Within HSE, the fluorine-zinc pair (F_i–Zn_Si) in diamond cubic Si (charge 0, spin 1/2, about Cs symmetry, nucleus: Si with 4 Si at 2.35 to 2.36 Å, 3.68 Å from the atom with the most spin) is found to have a spin-up minus spin-down electron count in the atom's Voronoi cell of 0.045 electrons, a local s-channel spin population (PAW-sphere projection) of 0.003 electrons, a site-projected net spin of p character (PAW sphere) of 0.018 electrons and a d-projected spin magnetization within the atom's PAW sphere of 0.001 electrons.